First-principles data

PBEsol run on Zr5Te6 [#164], point defect Cl_Te (site 1 of 3), 1/18 substitution finished: density of states N(E) averaged over approximately EF ± 0.4 eV = 0.606 states/eV per atom
r2SCAN+D3(BJ) run on TiPd2 [#139], point defect Ir_Pd, 1/18 substitution finished: density of states N(E) averaged over approximately EF ± 0.4 eV = 0.613 states/eV per atom
r2SCAN run on SrMg4AgZn2 [R-3m], Cd substituting for Ag, 25% Cd finished: density of states N(E) averaged over approximately EF ± 0.4 eV = 0.387 states/eV per atom
N12 run on Ca3Au4Zn2In2 [#164], neutral point defect In_Au (3-fold site), supercell size: 33 atoms finished: density of states N(E) averaged over approximately EF ± 0.4 eV = 0.482 states/eV per atom
SG4 run on LaY2Ga6 [#162], point defect Sn_Ga, 1/18 substitution finished: density of states N(E) averaged over approximately EF ± 0.4 eV = 0.441 states/eV per atom
r2SCAN run on HfWZn4 [F-43m], neutral W-on-Hf antisite, 24-atom cell finished: density of states N(E) averaged over approximately EF ± 0.4 eV = 0.403 states/eV per atom
HSE12 run on hexagonal tungsten carbide, point defect Si_C, x_Si = 12.5% finished: density of states N(E) averaged over approximately EF ± 0.4 eV = 0.114 states/eV per atom
PBEsol run on Rh2PdZn9 [#123] finished: density of states N(E) averaged over approximately EF ± 0.4 eV = 0.391 states/eV per atom
r2SCAN run on Hf5TiN6 [#187] finished: density of states N(E) averaged over approximately EF ± 0.4 eV = 0.243 states/eV per atom
HSE06 run on HfNb2Mo [F-43m], Zr substituting for Hf, 1 in 8 finished: density of states N(E) averaged over approximately EF ± 0.4 eV = 1.164 states/eV per atom
HSE06 run on Nb4RuRhAl6 [P-3m1] (remark: doubtful: the average over energy may be far from the value at the Fermi level itself, and can even change the other way) finished: density of states N(E) averaged over approximately EF ± 0.4 eV = 0.452 states/eV per atom
r2SCAN+SOC run on Ni3Sn-type Ti3In, point defect Nb_In, 1/6 substitution finished: density of states N(E) averaged over approximately EF ± 0.4 eV = 1.119 states/eV per atom
HISS run on MoAs [P3m1], Bi substituting for As, 1 in 18 finished: density of states N(E) averaged over approximately EF ± 0.4 eV = 0.342 states/eV per atom
r2SCAN run on YNi3AlB [#191], neutral point defect C_i, supercell size: 36 atoms finished: density of states N(E) averaged over approximately EF ± 0.4 eV = 0.524 states/eV per atom
r2SCAN+rVV10 run on L12 TiIr3 [Pm-3m] finished: density of states N(E) averaged over approximately EF ± 0.4 eV = 0.698 states/eV per atom
LDA run on Y8As4PSe3 [#166], neutral point defect As_Se, supercell size: 32 atoms finished: density of states N(E) averaged over approximately EF ± 0.4 eV = 0.263 states/eV per atom
r2SCAN run on Mo3ReS6Te2 [Pmm2], neutral S vacancy (site 3 of 3), 24-atom cell finished: density of states N(E) averaged over approximately EF ± 0.4 eV = 0.324 states/eV per atom
GAM run on Ni5AsSe2 [#69] finished: density of states N(E) averaged over approximately EF ± 0.4 eV = 0.737 states/eV per atom
GAM run on MgMnAu2 [#123] finished: density of states N(E) averaged over approximately EF ± 0.4 eV = 0.391 states/eV per atom, spin polarisation near the Fermi level = -30.14 %, largest local magnetic moment (spin contribution) = 4.090 Bohr magnetons
HSE06 run on La2Ru3Ni [R-3m], neutral Ru-on-La antisite, 24-atom cell finished: density of states N(E) averaged over approximately EF ± 0.4 eV = 0.622 states/eV per atom
HSE06 run on Pd2Au5Zn [#55], point defect Ga_Au (site 3 of 3), 1/20 substitution finished: density of states N(E) averaged over approximately EF ± 0.4 eV = 0.200 states/eV per atom
PBEsol run on Ta3V2CN4 [P-6m2], neutral C-on-N antisite (next to 6 Ta), 40-atom cell finished: density of states N(E) averaged over approximately EF ± 0.4 eV = 0.449 states/eV per atom
r2SCAN+D3(BJ)-ATM run on hexagonal palladium monotelluride, point defect Se_Pd, 1/16 substitution finished: density of states N(E) averaged over approximately EF ± 0.4 eV = 0.514 states/eV per atom
HSEsol run on Sr2Pd4CuSn3 [#115], point defect In_Pd (site 1 of 3), 1/16 substitution finished: density of states N(E) averaged over approximately EF ± 0.4 eV = 0.408 states/eV per atom
AM05 run on Fe5Co3 [#166], point defect Cu_Fe (next to 8 Fe), 1/20 substitution finished: density of states N(E) averaged over approximately EF ± 0.4 eV = 0.739 states/eV per atom, spin polarisation near the Fermi level = -52.76 %, total magnetic moment per cell = 71.6 Bohr magnetons, largest local magnetic moment (spin contribution) = 2.728 Bohr magnetons
mBEEF run on Ti2Se3 [P21/m] (remark: doubtful: the average over energy may be far from the value at the Fermi level itself, and can even change the other way) finished: density of states N(E) averaged over approximately EF ± 0.4 eV = 0.610 states/eV per atom
LDA run on Y10In3Te3 [#189] finished: density of states N(E) averaged over approximately EF ± 0.4 eV = 0.836 states/eV per atom
r2SCAN+D3(BJ) run on La3Y5Bi4As2Te2 [Cm] finished: density of states N(E) averaged over approximately EF ± 0.4 eV = 0.319 states/eV per atom
OFR2 run on Pt7Cu5 [P4mm], Ag substituting for Cu (site 3 of 5), 20% Ag finished: density of states N(E) averaged over approximately EF ± 0.4 eV = 0.981 states/eV per atom
PBEsol run on D03 Fe3Ge, point defect Ag_Fe (next to 4 Fe and 4 Ge), x_Ag = 8.33% finished: density of states N(E) averaged over approximately EF ± 0.4 eV = 0.831 states/eV per atom, spin polarisation near the Fermi level = -6.50 %, total magnetic moment per cell = 19.91 Bohr magnetons, largest local magnetic moment (spin contribution) = 2.547 Bohr magnetons
r2SCAN run on Ba6Ga5N [#167], point defect Cd_Ga (4-fold site), 1/10 substitution finished: density of states N(E) averaged over approximately EF ± 0.4 eV = 0.457 states/eV per atom
PBEsol run on Sc5Ga2Si [#69], point defect Mg_Sc (11-fold site), 1/20 substitution finished: density of states N(E) averaged over approximately EF ± 0.4 eV = 1.043 states/eV per atom